First-principles data

| crystal | space group | measured | theory | E_form [eV per atom] |
|---|---|---|---|---|
| ThTiCl8 | C2, no. 5 | - | r²SCAN+rVV10 | -2.16 |
| YMn2Ge2 | I4/mmm, no. 139 | - | r²SCAN+rVV10 | -0.60 |
| Cs2SbBr6Cl | Fm-3m, no. 225 | - | HSEsol | -1.09 |
| Na2CdCl4 | Imma, no. 74 | - | r2SCAN | -1.77 |
| CeNiBN | P4/nmm, no. 129 | - | PBE | -1.01 |
| K2Ni3Te4 | Fmmm | - | r2SCAN | -0.52 |
| Li2NpAs2 | I4/mmm, no. 139 | - | PBE | -0.60 |
| MgNiGe | Pnma, no. 62 | - | r2SCAN | -0.36 |
| Mo3S4Br4 | R3m | - | r²SCAN+D4 | -0.86 |
| CsAg2AuTe2 | P-1, no. 2 | - | r²SCAN+rVV10 | -0.43 |
| Cs6NaSbTe | P-6 | - | PBE | -0.49 |
| AgBrCl8 | Pccm | - | PBE | -0.13 |
| TlBO3 | Pnma, no. 62 | - | r²SCANh | -1.53 |
| Pt2CuCd | P4/mmm, no. 123 | - | r2SCAN | -0.28 |
| Ti7N3 | R-3m, no. 166 | - | r2SCAN | -1.26 |
| Li3Cr2O5 | P1, no. 1 | - | r²SCAN+U | -2.29 |
| Ni7Ga | Fm-3m | - | PBE | -0.13 |
| KCu2GeTe4 | I-42m, no. 121 | - | r2SCAN | -0.24 |
| Y4FeI4 | Ibam, no. 72 | - | r²SCAN+rVV10 | -0.96 |
| NaNiF3 | R3c, no. 161 | - | r²SCAN+U | -2.60 |
| Sr2Mn2O5 | Pbam, no. 55 | - | r²SCAN+U+rVV10 | -2.63 |
| AuI | P4_2/ncm, no. 138 | formation enthalpy 0.2 kcal/mol (298 K) | r²SCAN+rVV10 | -0.03 |
| CeCu2Si2 | I4/mmm, no. 139 | - | r2SCAN | -0.61 |
| MnCoIr2Si2 | P2_1/m, no. 11 | - | r2SCAN | -0.57 |